First-principles data

At the r2SCAN+U level, CrF7La [P2_1/c] shows a magnetic moment at the Cr site of 1.62 μB.

At the r2SCAN+rVV10 level, InUI6 [C2/m] shows a magnetic moment at the In site of 0.09 μB and a magnetic moment at the U site of 2.60 μB.